crystal  space group  system  theory  result  lab value
ZnGa2TiO6  C2, no. 5  -  r2SCAN  density ρ 5.35 g cm⁻³; E_compound − E_competing phases 43 meV atom⁻¹; cohesive energy 5.25 eV/atom  -
Ti2RhCu2Ge2Si2  Pnma, no. 62  no spin  r2SCAN  density ρ 6.66 g cm⁻³; cohesive energy 4.84 eV/atom; density of states at the Fermi level 0.305 per eV per atom  -
K2Na3B3  I4/mmm, no. 139  no spin  r2SCAN  density ρ 1.25 g cm⁻³; cohesive energy 2.93 eV/atom; density of states at the Fermi level 0.269 per eV per atom  -
MgMo2N4  R-3m, no. 166  -  r2SCAN  density ρ 6.76 g cm⁻³; E_compound − E_competing phases 11 meV atom⁻¹; cohesive energy 5.38 eV/atom  -
MgRu2O5  C2/c, no. 15  -  r2SCAN  density ρ 5.93 g cm⁻³; E_compound − E_competing phases 115 meV atom⁻¹; cohesive energy 5.09 eV/atom; density of states at the Fermi level 0.25 per eV per atom  -
L10 MnPd  P4/mmm  -  r2SCAN  density ρ 9.12 g cm⁻³; E_compound − E_competing phases -79 meV atom⁻¹; cohesive energy 4.21 eV/atom; density of states at the Fermi level 0.11 per eV per atom  -
Cu2FeRh3O7  P-1, no. 2  -  r2SCAN+U  density ρ 6.58 g cm⁻³; E_compound − E_competing phases 64 meV atom⁻¹  -
K9Co7O16  C2, no. 5  -  r2SCAN+U  density ρ 3.33 g cm⁻³; E_compound − E_competing phases 63 meV atom⁻¹  -
Ti2MnIr  P4/mmm, no. 123  -  r2SCAN  density ρ 10.29 g cm⁻³; E_compound − E_competing phases 15 meV atom⁻¹; cohesive energy 5.60 eV/atom; density of states at the Fermi level 0.16 per eV per atom  -
SrMn2As2  I4/mmm, no. 139  -  r2SCAN  density ρ 5.28 g cm⁻³; E_compound − E_competing phases -117 meV atom⁻¹; cohesive energy 3.72 eV/atom  -
Sc3In2N5  R-3m  -  r2SCAN  density ρ 6.08 g cm⁻³; E_compound − E_competing phases 97 meV atom⁻¹; cohesive energy 5.33 eV/atom  -
Mg2CoSe3  Pmmn, no. 59  -  r2SCAN+rVV10  density ρ 4.76 g cm⁻³; E_compound − E_competing phases 55 meV atom⁻¹; cohesive energy 3.82 eV/atom; density of states at the Fermi level 0.16 per eV per atom  -
Ba3Ni2O5  C2, no. 5  -  r2SCAN+U  density ρ 6.06 g cm⁻³; E_compound − E_competing phases 80 meV atom⁻¹  -
V7Se8  P-3m1  -  r2SCAN+D4  density ρ 5.81 g cm⁻³; E_compound − E_competing phases 24 meV atom⁻¹; density of states at the Fermi level 0.30 per eV per atom  -
La6O8(O2)  C2/m, no. 12  -  r2SCAN  density ρ 6.32 g cm⁻³; E_compound − E_competing phases 23 meV atom⁻¹; cohesive energy 6.71 eV/atom  -
NiCl2 (nickel(II) chloride)  Fd-3m, no. 227  -  r2SCAN+U+rVV10  density ρ 3.63 g cm⁻³  NiCl2 (R-3m): density 3.55 g/cm³
Bi2Fe2O7  Ima2, no. 46  -  r2SCAN  density ρ 7.87 g cm⁻³; E_compound − E_competing phases 36 meV atom⁻¹; cohesive energy 4.41 eV/atom  -
Ni2Sc2O5  P-3, no. 147  -  r2SCAN+U  density ρ 4.95 g cm⁻³; E_compound − E_competing phases 66 meV atom⁻¹  -
Tl4SnS3  Cm, no. 8  -  r2SCAN+rVV10  density ρ 7.25 g cm⁻³; cohesive energy 3.18 eV/atom  Tl4SnS3 (tetragonal, P4/ncc): density 7.84 g/cm³
Ti3Mo2C3N2  P6_3/mmc, no. 194  -  r2SCAN  density ρ 6.71 g cm⁻³; cohesive energy 6.84 eV/atom; density of states at the Fermi level 0.24 per eV per atom  -
Mo2O5  C2/m  -  r2SCAN+U  density ρ 4.68 g cm⁻³  -
LaAl3Te6  I222, no. 23  -  r2SCAN+rVV10  density ρ 4.96 g cm⁻³; E_compound − E_competing phases 19 meV atom⁻¹; cohesive energy 3.89 eV/atom  -
ScMgNi5  P1, no. 1  -  r2SCAN  density ρ 6.76 g cm⁻³; E_compound − E_competing phases 22 meV atom⁻¹; cohesive energy 4.45 eV/atom; density of states at the Fermi level 0.80 per eV per atom  -
InAlSnO4  C2/m, no. 12  -  r2SCAN+rVV10  density ρ 5.69 g cm⁻³; E_compound − E_competing phases 117 meV atom⁻¹; cohesive energy 5.22 eV/atom; density of states at the Fermi level 0.04 per eV per atom  -
MnZn2P2  P-3m1, no. 164  -  r2SCAN+rVV10  density ρ 4.94 g cm⁻³; cohesive energy 3.08 eV/atom  -
Ti2CrSn4  P4/mmm  -  r2SCAN  density ρ 6.80 g cm⁻³; E_compound − E_competing phases 156 meV atom⁻¹; cohesive energy 3.76 eV/atom; density of states at the Fermi level 0.53 per eV per atom  -
Au6AlP3  P-1  -  r2SCAN+rVV10  density ρ 12.03 g cm⁻³; E_compound − E_competing phases 123 meV atom⁻¹; cohesive energy 3.80 eV/atom; density of states at the Fermi level 0.27 per eV per atom  -
Cu3VO5  P4/nmm  -  r2SCAN+U  density ρ 4.50 g cm⁻³; E_compound − E_competing phases 143 meV atom⁻¹; density of states at the Fermi level 0.45 per eV per atom  -
Sc3BSe6  C2/m, no. 12  -  r2SCAN+rVV10  density ρ 4.26 g cm⁻³; cohesive energy 4.92 eV/atom  -
FeNi7  P-6m2, no. 187  -  r2SCAN  density ρ 9.06 g cm⁻³; E_compound − E_competing phases 45 meV atom⁻¹; cohesive energy 4.68 eV/atom; density of states at the Fermi level 1.33 per eV per atom  -
TiV4W3  P-4m2, no. 115  -  LDA  density ρ 11.95 g cm⁻³; E_compound − E_competing phases 44 meV atom⁻¹; density of states at the Fermi level 1.30 per eV per atom  -
SrMo2SnAs6  P-1, no. 2  -  r2SCAN  density ρ 6.08 g cm⁻³; E_compound − E_competing phases 73 meV atom⁻¹; cohesive energy 3.74 eV/atom; density of states at the Fermi level 0.23 per eV per atom  -